First-principles data

crystal; system; functional; remark; ⁷⁵As isotropic hyperfine coupling constant a_iso [MHz]; ⁷⁵As anisotropic HFCC (A∥ − A_iso)/2 [MHz]
cubic gallium arsenide; Ti-for-Ga substitution, charge 0, spin 1/2, about D2d symmetry, nucleus: As with 3 Ga at 2.45 to 2.46 Å and 1 Ti at 2.51 Å, 2.51 Å from the atom with the most spin, mean of 4 alike; PBEsol on HSE06 geometries; "a mean over unlike nuclei or directions; another electronic state than HSE06's; the isotropic part lacks core polarization; in a test radical the isotropic part was over 25% off the all-electron value"; -41.2; -4.17